Calculated properties

RPBE//rev-vdW-DF2 run on (CH₃)₂NNH₂* on Rh(111) bearing 2.5 pre-adsorbed N,N′-dimethylacetamidinate (Me-amd) ligands per nm², 1.57 nm² cell, Me-amd: N,N'-dimethylacetamidinate (remark: the same calculation in rev-vdW-DF2 missed its lab check on clean surfaces) finished: adsorption energy (negative if bound) = 1.06 eV
optB88-vdW//rev-vdW-DF2 run on H₂O adsorbed on the Ir(211) surface with 1.6 preadsorbed acetylacetonate ligands per nm², 1.82 nm² cell, acac: acetylacetonate (remark: the same calculation in rev-vdW-DF2 missed its lab check on clean surfaces; the layer rearranges into a lower form than its reference; the search may have missed a lower arrangement of the layer) finished: adsorption energy (negative if bound) = -0.83 eV
rev-vdW-DF2 run on MoO₂Br₂ adsorbed on CO-precovered Mo(321) with 7.2 CO per nm², supercell area of 1.11 nm² (remark: this method missed its lab check on clean surfaces; the layer rearranges into a higher form than its reference, and a lower one may exist; it may split as it lands) finished: adsorption energy (negative if bound) = -4.53 eV
r2SCAN+rVV10//rev-vdW-DF2 run on SiHCl₃ on Si-terminated NiSi₂(111) with 15.6 preadsorbed Si atoms per nm², supercell area of 1.15 nm² (remark: the same calculation in rev-vdW-DF2 missed its lab check on clean surfaces) finished: adsorption energy (negative if bound) = -0.36 eV, change in adsorption energy from the clean surface (positive if weaker) = 0.05 eV
HSE06-D3//r2SCAN+rVV10 run on α-cristobalite SiO₂(101) with 4.9 Si-H per nm² and adsorbed PH₃, adsorbed without dissociation, 0.61/nm² (remark: not checked against measurements) finished: adsorption energy (negative if bound) = -0.24 eV
RPBE//rev-vdW-DF2 run on RuCl4 adsorbed on Ru(0001) precovered with 15.7 Zn per nm², 1.02 nm² cell (remark: the same calculation in rev-vdW-DF2 missed its lab check on clean surfaces) finished: adsorption energy (negative if bound) = -1.88 eV
r2SCAN+rVV10 run on EtOH adsorbed on GaN(0001), with three F for every four top Ga atoms, adsorbed without dissociation, 0.95/nm² (remark: not checked against measurements; the slab has an unscreened polarization field; a bond of the surface opens) finished: adsorption energy (negative if bound) = -2.11 eV